Simulation summary

Si₃N₄(0001) (β phase, NH₂: 6.0 nm⁻², NH: 6.0 nm⁻²), surface N atom (bonded to 2 H and Si, and to Hf of the adsorbate; donating an H bond to N; 0.1 Å below the adsorbate-free surface's top heavy atom; one of 3 alike) beside the adsorbed product of the step Hf-N-H* + Si2Cl6 → Hf-N-Si(SiCl3)Cl2* + HCl (earlier: HfCl4 binds at N-H and loses Cl as HCl, then NH3 replaces the grafted group's Cl with NH2, releasing HCl (three times); SiCl3 = trichlorosilyl), surface concentration Γ = 0.67 nm⁻²
functional: r2SCAN+rVV10
remark: the product may have lower forms
shortest N–H bond length: 1.02 Å
N-H bond length (max): 1.04 Å
bond distance R(N–Si): 1.79 Å
surface–adsorbate N–Hf bond length: 2.29 Å
length of the hydrogen bond donated to nitrogen, measured between H and the acceptor: 2.00 Å

α-cristobalite SiO2(101) with 4.9 NH2 per nm², surface N atom (bonded to 2 H, and to O of the adsorbate; accepting an H bond from N, donating an H bond to N; 0.4 Å above the adsorbate-free surface's top heavy atom) beside reacted atomic O (turned into H2NO (with NH2 from the slab, on Si)), coverage 0.61 per nm²
functional: r2SCAN+rVV10
remark: one of several forms of this termination; the surface is metastable, as it has a lower form; other products may be lower
shortest N–H bond length: 1.02 Å
N-H bond length (max): 1.03 Å
surface–adsorbate N–O bond length: 1.45 Å
H···acceptor distance of the hydrogen bond accepted from N: 2.00 Å
length of the hydrogen bond donated to nitrogen, measured between H and the acceptor: 2.05 Å

Si(100)-2×1 surface saturated with H–Si–Si–NH₂ dimers, all oriented the same way within a row, surface N atom (bonded to 2 H and Si, and to Si of the adsorbate; donating an H bond to N; 0.1 Å below the adsorbate-free surface's top heavy atom) beside intact adsorbed Si2Cl6, surface concentration Γ = 0.85 nm⁻²
functional: r2SCAN+rVV10
shortest N–H bond length: 1.02 Å
N-H bond length (max): 1.03 Å
bond distance R(N–Si): 1.87 Å
surface–adsorbate N–Si bond length: 1.95 Å
length of the hydrogen bond donated to nitrogen, measured between H and the acceptor: 2.23 Å